Calculated properties

We ran r2SCAN ΔSCF on r2SCAN+rVV10 geometries on an F atom (in F3Si; bonded to Si; one of 3 alike) of reacted SiF4 (split into F3Si (on O) and F (on In)) on pristine bixbyite-type In<sub>2</sub>O<sub>3</sub>(111) (adsorption density 0.56 nm⁻²) (remark: not checked against measurements; other products may be lower) and found that its chemical shift ΔE<sub>b</sub> of the fluorine 1s binding energy relative to fluorine bonded to silicon in SiF<sub>4</sub> vapour is -2.35 eV, its initial-state contribution to the F 1s core-level shift relative to F bonded to Si in gas-phase SiF<sub>4</sub> is -0.93 eV and its final-state component ΔE<sub>final</sub> of the F 1s shift from F bonded to Si in SiF<sub>4</sub> gas is -1.42 eV. When the reaction O-WF5* + MeOH → O-WF4(OMe)* + HF (co-reactant's ligand exchange; following O-H* + WF6 → O-WF5* + HF; the grafted W is bonded to one O of the surface) on OH-terminated α-cristobalite SiO<sub>2</sub>(101) with 4.9 OH nm⁻² as single silanols (slab area 1.63 nm² per cell) is calculated with HSE06-D3(BJ)//r2SCAN+rVV10, the calculated E<sub>LUMO</sub> − E<sub>HOMO</sub> of the thin slab before the step (surface states counted) is 4.51 eV, the slab HOMO energy vs. vacuum before reaction is -9.41 eV, the E<sub>LUMO</sub> of the slab vs. vacuum (before the step) is -4.90 eV, the calculated band gap of the thin slab at the transition state (surface states included) is 4.82 eV, the calculated E<sub>gap</sub> (thin slab, incl. surface states, after reaction, any gas product removed) is 5.02 eV and the post-reaction HOMO level of the slab relative to E<sub>vac</sub> (any gaseous by-product removed) is -9.02 eV. We ran optB86b-vdW on r2SCAN geometries on the molybdenum interstitial in orthorhombic IrSi (space group Pnma, No. 62) (remark: not checked against measurements) and found that its Mo defect formation energy (reference: elemental bulk Mo) is 2.86 eV. When the gas-phase dissociation CoCl2(NHMe2) → CoCl(NHMe2) + Cl is calculated with CCSD(T)//ωB97X-D3(BJ) (remark: not checked against measurements), the BDE at 0 K is 3.78 eV. When AlCl₃ adsorbed on the Al/Ru termination of RuAl(110) is calculated with optB88-vdW//rev-vdW-DF2 (remark: the same calculation in rev-vdW-DF2 missed its lab check on binding energies), the harmonic Gibbs free energy of adsorption at 10 Pa and 200 °C is -1.03 eV, the harmonic Gibbs free energy of adsorption at 10 Pa and 300 °C is -0.78 eV and the harmonic Gibbs free energy of adsorption at 10 Pa and 400 °C is -0.54 eV. We ran r2SCAN with HSE06 band edges on rhodium substituting for aluminum in luzonite Ga<sub>0.75</sub>Al<sub>0.25</sub>As (space group P-43m, No. 215) (ordered alloy) (remark: a lower state may be missing; a charge may not be stable; unreliable, as a larger cell changes the relaxation energy greatly) and found that its Franck–Condon shift for electron capture at charge +1 is 0.21 eV and its mean phonon energy ħω for electron capture at q = +1 is 19 meV. When a Ga atom (bonded to 5 O; 3.80 Å from the defect) at an O vacancy holding two H (charge 0; as two H on metals; the missing O was bonded to 3 Ga; nearest metals Ga at 1.8 Å, Ga at 1.9 Å, Ga at 2.0 Å, Ga at 2.8 Å and Ga at 3.2 Å) in amorphous Ga<sub>2</sub>O<sub>3</sub> is calculated with LAK on r2SCAN geometries (remark: such values missed their lab check; a learned potential made the glass), the C_Q (e²qQ/h) of ⁷¹Ga is 10.8 MHz. We ran r2SCAN on NiAl (CsCl-type) Σ9[1-10](221) STGB with Zn on Ni sites (1.35 solute atoms/nm²) (remark: not checked against measurements; a lower structure may exist) and found that its segregation energy relative to the equivalent site in bulk NiAl (negative if bound), most stable site is -0.81 eV. When tantalum substituting for aluminum in α-Al<sub>2</sub>O<sub>3</sub> (space group R-3c, No. 167) (charge -3, spin 1/2, about C1 symmetry, nucleus: Al with 3 O at 1.83 to 1.93 Å, 2.54 Å from the atom with the most spin) is calculated with DD-PBE0 on HSE06 geometries (remark: this charge is never the stable one), the e²qQ/h of ²⁷Al is 11.5 MHz and the Voronoi atomic spin population ρ is -0.002 electrons. We ran r2SCAN on Au_Ni in a-Ni<sub>60</sub>Nb<sub>40</sub> (sample mean, one value per site) (remark: a learned potential made the glass) and found that its Bader charge of Au is -1.17 e, its V<sub>B</sub>(Au) is 19.8 Å3, its on-site magnetic moment of Au is 0 Bohr magnetons and its distance from Au to its nearest neighbor is 2.48 Å. We ran ωB97M-V/SMD//B3LYP-D4 on the hydrolytic cleavage of the Si–N bond of SiF<sub>2</sub>-NH in the cyclic silicon nitride cluster SiF<sub>2</sub>NH(SiH<sub>2</sub>NH)<sub>3</sub> by aqueous acid (H<sub>3</sub>O⁺) (3 additional explicit water molecules, 1 M etchant, associative mechanism) (remark: this method missed its lab check) and found that its E<sub>el</sub>(product complex) − E<sub>el</sub>(separated reactants) is -128.8 kJ/mol. We ran HISS on carbon substituting for oxygen in ferroelectric orthorhombic HfO<sub>2</sub> (3-fold Hf-coordinated O site, mean distance 2.10 Å, total magnetic moment 1 μB for q = +1 and 0 μB for q = 0, metastable configuration for q = +1) (remark: this method missed its lab check) and found that its transition level ε(+/0) measured from the VBM is 3.72 eV and its transition level ε(+/0) measured down from the CBM is 3.25 eV. When germanium substituting for gallium in cubic ordered Ga<sub>0.875</sub>Al<sub>0.125</sub>As (space group F-43m, No. 216) (ordered alloy, Wyckoff position 4a, coordinated by 4 As at an average distance of 2.46 Å) is calculated with HSE06 + a hydrogenic model with r2SCAN's band mass (remark: spin-orbit coupling matters here, and is left out; this method missed its lab check), the transition level ε(+/0) measured from the VBM is 1.48 eV and the transition level ε(+/0) measured down from the CBM is 0.00 eV. We ran r2SCAN+rVV10 on rescaled rev-vdW-DF2 geometries on a single Pd_Si defect 1.9 Å beneath the Si-terminated TaSi<sub>2</sub>(10-12) surface (remark: the same calculation in rev-vdW-DF2 missed its lab check on pure metals) and found that its substitutional formation energy E<sub>form</sub> (Pd supplied by solid palladium, Si removed to solid silicon) is 1.21 eV and its ΔE<sub>seg</sub> (this site minus the equivalent site at 4.2 Å depth) is -0.16 eV. We ran RPBE at r2SCAN's lattice on boron substituting for gallium adjacent to antisite arsenic on the gallium sublattice in cubic GaAs (charge +2, Cs symmetry, local vibrational mode: the highest of 3) and found that its ω<sub>harm</sub> (64-site cell, 1 k-point) is 542 cm-1. We ran a mean-field microkinetic model on optB88-vdW//rev-vdW-DF2 (worse than guessing on published processes) on thermal ALD of Ni2Al3 on Al-terminated Ni2Al3(10-11) from Ni(tmeda)Cl2, then AlI3, then H2 (doses: 10 Pa for 2 s then 100 Pa for 10 s then 100 Pa for 10 s, with 5 s purges, tmeda: tetramethylethylenediamine) (remark: this model missed its lab check; the precursor already loosens a ligand as it lands; the model has no sink for the precursor's carbon, so any that stays limits growth; no growth of Ni2Al3; that may be false, as this functional puts deposition too far uphill; not yet steady) and found that its net Al GPC at 300 °C is 0.00 atoms/nm² and its net Ni GPC at 300 °C is -0.012 atoms/nm².